DFT results

divanadium pentoxide (space group Fdd2, #43), substitutional nitrogen on the oxygen site (site 1 of 3), doped with 3.33% nitrogen | PBEsol | net spin moment of the cell 1 μB | largest spin moment on one atom 0.537 μB
VNbO4 (space group C2/m), (110) surface, 7.3 Å film | SevenNet-l3i5 (machine-learned potential) | surface energy 0.60 J/m²
CaMgIn (space group P4/nmm, #129), substitutional zinc on the magnesium site, sublattice concentration 1/16 | r²SCAN+SOC | density of states within about 0.4 eV of the Fermi level 0.473 states/eV per atom
ordered GaP0.125As0.75Sb0.125 (space group Pm, #6), substitutional bismuth on the arsenic site (site 6 of 6), sublattice concentration 1/12 | PBEsol | substitution energy 1.10 eV
MnNi5 (space group Cmmm), (100) surface, 7.0 Å film | r2SCAN | mean distance to the nearest neighbour 2.417 Å | distance between the film's outermost nuclei 5.527 Å | shortest distance between two atoms 2.354 Å
CuNiO2 (space group I4_122, #98) | PBEsol | volume 10.1 Å³ per atom
Mg2Ga2Al3 (space group C2/m, #12), (001)-oriented surface, 13.3 Å thick | PBEsol | density of states within about 0.2 eV of the Fermi level 0.468 states/eV per atom
ordered BeSn0.5Si0.5SbAs (space group P1, #1) | PBEsol0 | theoretical band gap 1.29 eV
PtGaAl4 (space group I4_1/amd, #141) | PET-OMat-S (machine-learned potential) (remark: without LO-TO splitting) | highest zone-center phonon frequency 349 cm⁻¹
Cr2HfVN4 (space group R3m, #160), (11-20)-oriented surface, 7.6 Å thick | SOGGA | work function 3.73 eV
Mn5Fe2Ni3 (space group Cmmm, #65) | PBEsol | volume 11.3 Å³ per atom
ordered Hf0.25Zr0.5Ti0.25O2 (space group Imm2, #44) | PBEsol | density 6.175 g/cm³ | mean distance to the nearest neighbour 2.012 Å | lattice constant a 6.756 Å | lattice constant b 6.758 Å | lattice constant c 6.323 Å | mean distance from Hf to its 6 nearest neighbours 2.071 Å
Sn2Ge9Si (space group P3m1, #156), substitutional aluminum on the tin site (site 1 of 2), sublattice concentration 1/8 | PBEsol (remark: doubtful) | substitution energy -0.11 eV
Hf4NbZn5 (space group P4/mmm, #123), (101)-oriented surface, 9.8 Å thick | r2SCAN | work function 4.03 eV
AgGa3Al (space group P6_3mc, #186) | r2SCAN (remark: doubtful) | density of states within about 0.2 eV of the Fermi level 0.316 states/eV per atom
Sc2AgAl2 (space group P4/mbm), neutral Ag-on-Sc antisite, 30-atom cell | r2SCAN | mean outward shift of the defect site's first shell of neighbours -0.045 Å | largest shift of a host atom 0.230 Å
lead metastannate (space group R-3c, #167), (11-20)-oriented surface, 8.7 Å thick | HSE06 | electron affinity 3.61 eV
TiMnRuAl (space group F-43m), Zn substituting for Mn, 1 in 8 | r2SCAN (remark: doubtful) | lattice constant a 6.100 Å | mean distance from the doped site to its 8 nearest neighbours 2.632 Å | change in volume per atom -0.362 %
K2H2AlOF5 (space group Cmcm), Sn substituting for Al, 1 in 4 | PBEsol+U | net spin moment of the cell 1 μB | largest spin moment on one atom 0.404 μB
α-calcium difluoride, (311)-oriented surface, 4.9 Å thick | HSEsol | electron affinity 1.03 eV
Ca4Bi2O (space group I4/mmm), Se substituting for Bi, 1 in 10 | PBEsol | substitution energy -0.68 eV
La5AgPb3 (space group P63/mcm) | PBEsol | formation energy -0.55 eV per atom
ZrPd5Ga (space group P4/mmm, #123), neutral vacancy on the zirconium sublattice, 28-atom supercell | r2SCAN | density of states within about 0.4 eV of the Fermi level 0.455 states/eV per atom
LaN2 (space group C2/c), (010) surface, 4.1 Å film | optPBE-vdW | density of states within about 0.2 eV of the Fermi level 0.903 states/eV per atom